Simulation summary

Q: What does DFT-r2SCAN give for YCuF6 [#148] (remark: doubtful)?
A: The m_e* is 2.18 m0.